1. Al occupying Ti sites at the (101) twin plane in C54 TiSi2, 2.49 solute atoms per nm², with a the shortest axis and c the longest: r2SCAN meta-GGA d_min(Al-Si) 2.53 Å, d_min(Al-Ti) 3.11 Å, net atomic charge of the Al solute from Bader analysis 1.88 e, expansion normal to the boundary relative to the clean boundary 0.05 Å